According to r2SCAN+rVV10, one CO2 molecule in glassy SiO2 (TS geometry at one supercell's bottleneck, ringed by 7 Si and 7 O atoms and centred 2.06 Å from the nearest atom of the empty host, with a closest C–O contact of 2.55 Å) (remark: a learned potential made the glass) has a Bader charge of the molecule of -0.03 e, a longest bond length in the molecule of 1.169 Å, a largest displacement of an atom of the glass of 0.52 Å and a strain energy of the glass of 0.38 eV.